DFT results

compound & symmetry & system & theory & calculated widest gap near the Fermi level [eV] & calculated gap between filled and empty levels [eV] \\
\hline
Sn2MgBr6 & P-31m, #162 & - & HSE06@PBE & 2.377 & 2.377 \\
InAlGaScO6 & R3, #146 & neutral point defect Al_Sc, supercell of 40 atoms & DFT (r2SCAN) & 3.775 & 3.775 \\